Computed values

Formula; Space group; Case; Method; Remark; Result
CaPtAuAl2; P4/nmm; -; PBEsol; -; "electronic DOS in a window of about ±0.2 eV centered on the Fermi energy 0.508 states/eV per atom; Voigt–Reuss–Hill shear modulus 22.83 GPa; Young's modulus E in the Hill approximation 63.71 GPa; C11 120.8 GPa; C12 76.26 GPa; C13 101.4 GPa"
SnAuBa(112̄0) surface; P6₃/mmc; 4.7 Å film; HSE06; doubtful: it includes the strain energy of another functional's geometry; surface energy 0.6 J/m2
GaHf₄AsN₂(112̄0) surface; P6̄m2; 4.9 Å film; PBEsol; -; surface energy 1.9 J/m2
Sr₂SiCN₄; C2/m; Ga_{Si} defect, 1 in 4; r²SCAN; -; "lattice parameter a 11.36 Å; unit cell dimension b 3.999 Å; lattice constant c 6.754 Å; average of the 2 shortest interatomic distances from the doping site 1.729 Å; relative change in volume per atom 0.987 %"
ScK₂SbTe₄; P2/m; -; mBEEF; -; electron effective mass 0.24 m0
TiSi₂C₃(112̄0) surface; P3m1; 6.3 Å film; r2SCAN+rVV10; -; electron affinity χ 3.8 eV
SnGa₄In₃Ba₂; C222; -; r2SCAN+D3(BJ)-ATM; -; electronic DOS in a window of about ±0.4 eV centered on the Fermi energy 0.291 states/eV per atom
L10 RhV; -; Zr_{V} defect, 1 in 16; r2SCAN+SOC; -; electronic DOS in a window of about ±0.4 eV centered on the Fermi energy 1.017 states/eV per atom
Cr2TeO6; P42/mnm; -; HSE03; -; net magnetic moment μ 0.7 μB per atom
CoScCs₂Br₆(101̄0) surface; P3̄m1; 6.6 Å film; LDA; doubtful: it includes the strain energy of another functional's geometry; surface energy 0.2 J/m2
RuHfSi(100) surface; Pnma; 12.7 Å film; PBEsol; -; surface energy 2.9 J/m2
V₂HfCaO₈; I4̄m2; -; HSE06; -; calculated energy gap 4.1 eV
ZrIn₂Se₃; P2₁/m; S_{Se} defect (3-fold site), 1 in 12; B3PW91; -; "calculated largest energy gap near the Fermi level 0.689 eV; calculated gap between the highest occupied and lowest unoccupied levels 0.689 eV"
double perovskite TaAlSr₂O₆; -; Bi_{Sr} defect, 1 in 8; evGW0@r2SCAN; -; "calculated largest energy gap near the Fermi level 2.836 eV; calculated gap between the highest occupied and lowest unoccupied levels 2.338 eV"
BaTiV2O8; C2/m; neutral Ba vacancy, 48-atom cell; r2SCAN+D3(BJ); -; "calculated largest energy gap near the Fermi level 2.626 eV; calculated gap between the highest occupied and lowest unoccupied levels 0.000 eV"
Pd₅La₂P₂; P4/mmm; neutral Pᵢ defect, 36-atom cell; SCAN+rVV10; -; electronic DOS in a window of about ±0.4 eV centered on the Fermi energy 0.298 states/eV per atom
CrFeNi14; P4/mmm; Pd substituting for Ni (site 1 of 5), 1 in 28; PBEsol; -; "electronic DOS in a window of about ±0.4 eV centered on the Fermi energy 1.448 states/eV per atom; spin polarization ratio near the Fermi energy -24.45 %; total magnetic moment per cell 19.96 μ_B; largest local magnetic moment (spin contribution) 2.823 μ_B"
Ga₂InAs₃(110) surface; C222₁; 11.0 Å film; PBEsol; -; surface energy 0.8 J/m2
AuIr₃Y₄; P4/mmm; Ta_{Y} defect (13-fold site), 6.25% Ta; r²SCAN; -; electronic DOS in a window of about ±0.4 eV centered on the Fermi energy 0.523 states/eV per atom
AgNi₄S₈(001) surface; F4̄3m; 14.4 Å film; MS-B86bl; -; electronic DOS in a window of about ±0.2 eV centered on the Fermi energy 0.380 states/eV per atom
Ni₅Pd₄; I4/mmm; -; MEAM (force field); -; volume per atom 13 Å3/atom
ordered CrAl₀.₅In₀.₅Se₃; Cm; -; LDA; -; net magnetic moment μ 0.6 μB per atom
Mo2RuAl5; P4/mmm; Fe substituting for Ru, 1 in 4; r²SCAN; -; "spin polarization ratio near the Fermi energy -8.08 %; largest local magnetic moment (spin contribution) 2.760 μ_B"
AlCdAgTe₃; Cm; Sn_{Al} defect, 1 in 6; PBEsol; -; substitution energy 1.1 eV